Simulation summary

[harmonic transition-state theory on r2SCAN+rVV10//rev-vdW-DF2] Zr(CH3CH(CH2)CH3)Br3* ⟶ ZrBr3* + CH3CH(CH2)CH3* over the Al termination of D023-type ZrAl3(110) (remark: the same calculation in rev-vdW-DF2 missed its lab check on barriers): 200 °C forward rate constant, log10(k/s⁻¹) = 8.0, 300 °C forward rate constant, log10(k/s⁻¹) = 9.0, 400 °C forward rate constant, log10(k/s⁻¹) = 9.7, log10 of the reverse rate constant in s⁻¹ at 300 °C, per site at unit coverages = 11.5
[harmonic transition-state theory on r2SCAN+rVV10//rev-vdW-DF2] the reaction Ru(acac)2(CO)2* + O* → Ru(acac)(CO)2* + CH3C(O)2CHC(CH3)O* on Ru(10-15), acac: acetylacetonate (remark: the same calculation in rev-vdW-DF2 missed its lab check on barriers; the barrier may be far too high, as the path may not begin at the reactant's lowest pose; DFT didn't follow the whole path): log10 of the site-normalized forward rate constant in s⁻¹ at unit coverages, 200 °C = -3.2, log10 of the site-normalized forward rate constant in s⁻¹ at unit coverages, 300 °C = -0.3
[harmonic transition-state theory on rev-vdW-DF2] the reaction Ta(CH3)3Cl2* → Ta(CH2)(CH3)2Cl2* + H* on Si-terminated TaSi2(10-12) precovered with 13.8 H per nm², 1.53 nm² cell (remark: this method missed its lab check on clean surfaces' barriers; the surface itself rearranges; may be too fast, as any rise to the separated fragments isn't counted): 200 °C forward rate constant, log10(k/s⁻¹) = -6.8, 300 °C forward rate constant, log10(k/s⁻¹) = -3.6, 400 °C forward rate constant, log10(k/s⁻¹) = -1.3, log10 of the reactive sticking probability at 300 °C, assuming no blocking by the layer = -16.4
[harmonic transition-state theory on r2SCAN+rVV10//rev-vdW-DF2] cyclo[C(CH3)CH(O)CHCHCH]* + O* → cyclo[C(CH3)CH(O)CHCCH]* + OH* on Ir(100) (remark: the same calculation in rev-vdW-DF2 missed its lab check on barriers; the barrier may be too low, as DFT didn't follow the whole path): log10 of the site-normalized forward rate constant in s⁻¹ at unit coverages, 200 °C = -0.4, log10 of the site-normalized forward rate constant in s⁻¹ at unit coverages, 300 °C = 1.9, log10 of the site-normalized forward rate constant in s⁻¹ at unit coverages, 400 °C = 3.5, log10 of the reverse rate constant in s⁻¹ at 300 °C, per site at unit coverages = 3.1
[harmonic transition-state theory on optB88-vdW//rev-vdW-DF2] the reaction AlH3(N(CH3)3)* → AlH3* + N(CH3)3* on Rh(111) precovered with 2.5 Me-amd per nm², 1.57 nm² cell, Me-amd: N,N'-dimethylacetamidinate (remark: the same calculation in rev-vdW-DF2 missed its lab check on clean surfaces' barriers; it may split as it lands; no saddle, and the path may rise further; may be too fast, as any rise to the separated fragments isn't counted): 200 °C forward rate constant, log10(k/s⁻¹) = 3.1, 300 °C forward rate constant, log10(k/s⁻¹) = 5.1, 400 °C forward rate constant, log10(k/s⁻¹) = 6.6
[harmonic transition-state theory on optB88-vdW//rev-vdW-DF2] the reaction Al(C2H5)2* + NiCl2* → Al(C2H5)2Cl* + NiCl* on Al-terminated NiAl(100) (remark: the same calculation in rev-vdW-DF2 missed its lab check on barriers): log10 of the site-normalized forward rate constant in s⁻¹ at unit coverages, 200 °C = 6.6, log10 of the site-normalized forward rate constant in s⁻¹ at unit coverages, 300 °C = 7.6, log10 of the site-normalized forward rate constant in s⁻¹ at unit coverages, 400 °C = 8.3, log10 of the reverse rate constant in s⁻¹ at 300 °C, per site at unit coverages = 8.1
[harmonic transition-state theory on optB88-vdW//rev-vdW-DF2] the reaction MoOCl3* → MoCl3* + O* on Mo(110) precovered with 14.3 Al per nm², 1.12 nm² cell (remark: the same calculation in rev-vdW-DF2 missed its lab check on clean surfaces' barriers; it may split as it lands; may be too fast, as any rise to the separated fragments isn't counted; further bonds break past the saddle): 200 °C forward rate constant, log10(k/s⁻¹) = 10.3, 300 °C forward rate constant, log10(k/s⁻¹) = 10.7, 400 °C forward rate constant, log10(k/s⁻¹) = 11.0
[harmonic transition-state theory on rev-vdW-DF2] reaction MoI* + H* → Mo* + HI* on Mo/Si-terminated tetragonal MoSi2(110) (remark: this method missed its lab check on barriers; no saddle, and the path may rise further): log10 of the site-normalized forward rate constant in s⁻¹ at unit coverages, 200 °C = -6.1, log10 of the site-normalized forward rate constant in s⁻¹ at unit coverages, 300 °C = -2.8, log10 of the site-normalized forward rate constant in s⁻¹ at unit coverages, 400 °C = -0.5, log10 of the reverse rate constant in s⁻¹ at 300 °C, per site at unit coverages = 12.6